Task: estimate the PW91 result for Pt6Au5Zn (P-6m2) (+1.6% biaxial strain in the (10-10) plane).
Answer: density of states N(E) averaged over approximately EF ± 0.4 eV 0.518 states/eV per atom